formula & symmetry & system & functional & strain energy E_s [meV per atom] & mean in-plane normal stress in the tension-positive convention [GPa] \\
\hline
AgReO₄ (silver perrhenate) & I4₁/a & +2.4% biaxial strain parallel to (100) & DFT-r2SCAN & 2.828 & 1.483 \\